Computed values

When the band of the bend of NH bonded to two Si (mixed with the antisymmetric Si-N stretch of NH bonded to two Si; the 2nd highest in wavenumber of 3 such; one mode per cell) at the reacting site after the step N-HfCl3* + NH3 → N-HfCl2(NH2)* + HCl (earlier: HfCl4 binds at N-H and loses Cl as HCl) on NH2/NH-terminated β-Si3N4(0001) (6.0 NH2 nm⁻², 6.0 NH nm⁻²) (in-plane cell area of 1.5 nm²) is calculated with PBEsol (remark: not checked against measurements; the product may have lower forms; rough, from few k-points), the sum of the two in-plane components of the infrared intensity per cell is 280 km/mol. When the band of the O-H stretch of hydrogen-bonded OH bonded to Si (one mode per cell) at the reacting site after the step O-HfI3* + H2S → O-HfI2(SH)* + HI (earlier: HfI4 binds at O-H and loses I as HI) on hydroxylated α-cristobalite SiO2(101) (single silanols, 4.9 OH/nm²) (in-plane cell area of 1.6 nm²) is calculated with PBEsol (remark: not checked against measurements; the product may have lower forms), the IR intensity per cell with the field normal to the surface is 250 km/mol. We ran r2SCAN+rVV10 on the band of the antisymmetric C-H stretch of CH3 bonded to N (mixed with the C-H stretch of CH3 bonded to N; the lower in wavenumber of 2 such; 2 modes per cell) at the reacting site after the step HfCp(NMe2)3 → Hf(C5H5)(NMe2)2* + NMe2* on adsorbate-free Si(100) with tilted dimers in a p(2×2) arrangement (in-plane cell area of 1.2 nm²) (remark: not checked against measurements; the product may have lower forms) and found that its IR intensity per cell with the field normal to the surface is 3.6 km/mol. We ran rev-vdW-DF2 on the band of the antisymmetric Zn-O stretch of O bonded to Al and two Zn (one mode per cell) at the reacting site after the step O-AlCl2* + H2O → O-AlCl(OH)* + HCl (earlier: AlCl3 monomer binds at O-H and loses Cl as HCl) on amorphous InGaZnO4 with 6.9 OH/nm² (in-plane cell area of 1.2 nm²) (remark: not checked against measurements; one small patch, and a learned potential made the glass; the product may have lower forms) and found that its IR intensity per cell with the field normal to the surface is 1.1 km/mol.